Computed values

r2SCAN meta-GGA gives 193Ir Mössbauer spectroscopy of IrRh2V [No. 38] an isomer shift against Ir metal (Ir) of 1.06 mm/s.

r2SCAN meta-GGA gives the 193Ir Mössbauer spectrum of Sc4Ni3Ir [Pmmm] an isomer shift against Ir metal (Ir) of 1.84 mm/s.

r2SCAN meta-GGA gives 193Ir Mössbauer spectroscopy of GaIrSc4Zn2 [No. 166] an isomer shift against Ir metal (Ir) of 1.83 mm/s.

r2SCAN meta-GGA predicts that 193Ir Mössbauer spectroscopy of CaIr2La2 [No. 127] has an isomer shift against Ir metal (Ir) of 2.56 mm/s.

r2SCAN meta-GGA gives 193Ir Mössbauer spectroscopy of In3Ir2Y2Zr [No. 38] an isomer shift against Ir metal (Ir) of 1.57 mm/s.

r²SCAN+rVV10 gives 193Ir Mössbauer spectroscopy of Ba3Ir [No. 65] an isomer shift against Ir metal (Ir) of 3.13 mm/s.

r2SCAN meta-GGA gives 193Ir Mössbauer spectroscopy of AsCuIrO6 [No. 15] an isomer shift against Ir metal (Ir) of -0.05 mm/s.

r2SCAN meta-GGA predicts that 193Ir Mössbauer spectroscopy of Ba6IrSr [No. 15] has an isomer shift against Ir metal (Ir) of 3.20 mm/s.

r2SCAN meta-GGA gives 193Ir Mössbauer spectroscopy of GeIrMnMo [No. 216] an isomer shift against Ir metal (Ir) of -0.48 mm/s and a quadrupole splitting (Ir) of 0.00 mm/s.

r2SCAN meta-GGA gives 193Ir Mössbauer spectroscopy of CaGa12Ir6 [No. 166] an isomer shift against Ir metal (Ir) of -0.11 mm/s.

r2SCAN meta-GGA predicts that 193Ir Mössbauer spectroscopy of CaIr2Zn5 [No. 71] has an isomer shift against Ir metal (Ir) of 0.83 mm/s.

r2SCAN meta-GGA predicts that the 193Ir Mössbauer spectrum of AgIrCl2F4 [C2/m] has an isomer shift against Ir metal (Ir) of -0.63 mm/s.

r2SCAN meta-GGA predicts that 193Ir Mössbauer spectroscopy of CaGa2Ir2 [No. 139] has an isomer shift against Ir metal (Ir) of 1.43 mm/s.

r²SCAN+rVV10 gives 193Ir Mössbauer spectroscopy of BaIr2Si2Sr [No. 99] an isomer shift against Ir metal (Ir) of -0.01 mm/s.

r2SCAN meta-GGA gives 193Ir Mössbauer spectroscopy of Hf5Ir3 [No. 193] an isomer shift against Ir metal (Ir) of 2.01 mm/s.

r2SCAN meta-GGA gives 193Ir Mössbauer spectroscopy of Ruddlesden–Popper Ir2O7Sr3 [No. 139] an isomer shift against Ir metal (Ir) of -1.30 mm/s.